Hf<sub>3</sub>SSe<sub>3</sub>Te<sub>2</sub> [Cm, No. 8], ε_[010] = -0.75%, uniaxial by r²SCAN+rVV10 → lattice constant a 14.40 Å, lattice constant b 3.778 Å, lattice constant c 9.300 Å, density 7.302 g/cm³, mean distance to the nearest neighbour 2.661 Å, shortest distance from S to its first shell of neighbours 2.527 Å
PdNi<sub>2</sub>AgIn<sub>6</sub> [Pm, No. 6] by DFT-r2SCAN → lattice constant a 5.472 Å, lattice constant b 4.526 Å, lattice constant c 7.832 Å, density 8.740 g/cm³, mean distance to the nearest neighbour 2.708 Å, β of the conventional cell 90.84 °
SrCaMg<sub>4</sub>O<sub>6</sub> [C2/m, No. 12], (001) biaxial strain, ε = +1.5% by DFT-HSE06 → lattice constant a 5.342 Å, lattice constant b 10.65 Å, lattice constant c 5.222 Å, density 3.679 g/cm³, mean distance to the nearest neighbour 2.118 Å, shortest distance from Ca to its first shell of neighbours 2.611 Å
Co8P8Te5Se3 [P1] by DFT-HSE06 → lattice constant a 5.714 Å, lattice constant b 5.819 Å, lattice constant c 11.46 Å, density 6.944 g/cm³, mean distance to the nearest neighbour 2.289 Å, shortest distance from Se to its first shell of neighbours 2.347 Å
KNbS<sub>2</sub> [P-6m2, No. 187] by DFT-HSE06 → lattice constant a 3.437 Å, lattice constant c 7.763 Å, density 4.100 g/cm³, mean distance to the nearest neighbour 2.648 Å
NbRu<sub>5</sub>CoAl<sub>5</sub> [I-4m2, No. 119], under 9 GPa by DFT-r2SCAN → lattice constant a 4.185 Å, lattice constant c 17.72 Å, density 8.479 g/cm³, mean distance to the nearest neighbour 2.542 Å, shortest distance from Al to its first shell of neighbours 2.515 Å, longest distance from Al to its first shell of neighbours 3.033 Å
V<sub>5</sub>Mn<sub>4</sub>Cu [P4/mmm, No. 123], under 6 GPa by DFT-r2SCAN → lattice constant a 2.848 Å, lattice constant c 14.26 Å, density 7.721 g/cm³, mean distance to the nearest neighbour 2.452 Å, shortest distance from Cu to its first shell of neighbours 2.526 Å, longest distance from Cu to its first shell of neighbours 2.876 Å
Ba<sub>8</sub>Sn<sub>3</sub>GeP<sub>8</sub> [P1, No. 1], (001) biaxial strain, ε = -0.8% by DFT-r2SCAN → lattice constant a 7.612 Å, lattice constant b 8.694 Å, lattice constant c 9.777 Å, density 4.720 g/cm³, mean distance to the nearest neighbour 2.736 Å, shortest distance from P to its first shell of neighbours 2.298 Å